Simulation summary

DFT-r2SCAN gives Y2FeO4 in I4/mmm, tetragonal (at 4 gigapascals) (remark: doubtful: the k-mesh, or the interpolation on it, may be too coarse) a density of states within about 0.2 eV of the Fermi level of 0.241 states/eV per atom, a spin polarisation near the Fermi level of -49.69 % and a largest spin moment on one atom of 3.070 μB.
rSCAN gives ordered Sn0.5Ge1.5Pb3 in R3m, rhombohedral a density of states within about 0.2 eV of the Fermi level of 0.212 states/eV per atom.
WC predicts that Pt2CoNiAl6 in Pm, monoclinic (+4.5% (001) biaxial strain, out-of-plane dimension fixed) has a density of states within about 0.2 eV of the Fermi level of 0.338 states/eV per atom.
DFT (LDA) gives TiNi4Au in F-43m, cubic (at 7.5 gigapascals) a density of states within about 0.2 eV of the Fermi level of 0.631 states/eV per atom.
DFT-HSE06 gives Ca2WO4 in I4/mmm a density of states within about 0.2 eV of the Fermi level of 0.190 states/eV per atom.
DFT-PBEsol predicts that TiFeCoGa in F-43m, cubic has a density of states within about 0.2 eV of the Fermi level of 0.192 states/eV per atom, a mean Fermi velocity of 2.351 10⁵ m/s, a shear modulus (Hill average) of 124.3 GPa, a Young's modulus (Hill average) of 312.7 GPa, an elastic constant C11 of 364.1 GPa and an elastic constant C12 of 141.2 GPa.
DFT-r2SCAN gives La2Ni2SnSiP2 in P4mm, tetragonal a density of states within about 0.2 eV of the Fermi level of 0.531 states/eV per atom, a shear modulus (Hill average) of 36.63 GPa, a Young's modulus (Hill average) of 95.51 GPa, an elastic constant C11 of 146.5 GPa, an elastic constant C12 of 66.69 GPa and an elastic constant C13 of 46.56 GPa.
BEEF-vdW predicts that LuSe in P63/mmc, hexagonal (with the lattice vectors of LuTe) has a density of states within about 0.2 eV of the Fermi level of 0.429 states/eV per atom.
DFT-PBEsol gives Hf3RhNi2Al3 in P-62m, hexagonal a density of states within about 0.2 eV of the Fermi level of 0.560 states/eV per atom, a shear modulus (Hill average) of 63.22 GPa, a Young's modulus (Hill average) of 167.5 GPa, an elastic constant C11 of 242.5 GPa, an elastic constant C12 of 94.73 GPa and an elastic constant C13 of 145.0 GPa.
DFT-r2SCAN predicts that Hf2Zr2N3 in R3m, rhombohedral (uniaxial ε_[0001] = +1.6%, ε⊥ = 0) has a density of states within about 0.2 eV of the Fermi level of 0.632 states/eV per atom, an energy relative to the unstrained cell of 4.007 meV/atom and a uniaxial stress, positive in tension of 6.128 GPa.
mBEEF predicts that AuAg2Te2 in C2/m (+1.2% biaxial strain in the (010) plane) has a density of states within about 0.2 eV of the Fermi level of 0.252 states/eV per atom.
DFT-r2SCAN predicts that MoGaO2 in R-3m, rhombohedral has a density of states within about 0.2 eV of the Fermi level of 0.334 states/eV per atom and a mean Fermi velocity of 6.293 10⁵ m/s.
r2SCAN+rVV10 predicts that IrS2 in R-3m (remark: doubtful: the average over energy may be far from the value at the Fermi level itself, and can even change the other way) has a density of states within about 0.2 eV of the Fermi level of 0.861 states/eV per atom.
DFT-r2SCAN gives NiCu6Zn in P4/mmm, tetragonal (under biaxial strain of -0.75% in the (001) plane) a density of states within about 0.2 eV of the Fermi level of 0.346 states/eV per atom, an energy relative to the unstrained cell of 0.604 meV/atom and a mean in-plane stress, positive in tension of -1.012 GPa.
DFT-r2SCAN gives WCu2Al in P4/mmm a density of states within about 0.2 eV of the Fermi level of 0.233 states/eV per atom and a mean Fermi velocity of 7.355 10⁵ m/s.
MS-PBEl gives Ru3As in Pm-3n, cubic a density of states within about 0.2 eV of the Fermi level of 1.635 states/eV per atom.